Simulation summary

HSE06-D3(BJ)//r2SCAN+rVV10 run on a-SiO2 (4.1 OH/nm²), etch step (*O)2Si(OH)2 + H2O(g) → (*O)Si(OH)3 + *OH (H2O breaking the Si-O back bond; once the site has reacted with 1 H2O), initial coordination shell of the reacting Si: 4 O at 1.61, 1.63, 1.63 and 1.63 Å, scissile bond 1.63 Å, supercell area 1.45 nm² (remark: one patch of a glass that a learned potential made; one site of one small amorphous model; the surface is metastable, as it has a lower form) finished: calculated thin-slab energy gap before the reaction step, taking surface states into account = 7.39 eV, slab HOMO energy vs. vacuum before the reaction step = -9.02 eV, slab conduction band minimum (CBM) including surface states, relative to vacuum, before reaction = -1.63 eV, calculated band gap of the thin slab with adsorbed products, including surface states = 7.46 eV
r2SCAN+rVV10 run on Si(100)-2×1 surface with one NH2 and one H per dimer and all NH2 groups aligned on one side of the row, reaction N-H* + AlMe2(OiPr) → N-AlMe(OiPr)* + CH4 (first ligand exchange), lateral cell size 1.18 nm² (remark: its k-points omit Γ, so the gap may be too wide) finished: calculated E_LUMO − E_HOMO of the thin slab before the step (surface states counted) = 1.52 eV, calculated HOMO–LUMO gap of the thin slab at the TS (including surface states) = 1.55 eV, calculated gap between the highest occupied and lowest unoccupied levels of the reacted thin slab (surface states included, any gaseous product removed) = 1.53 eV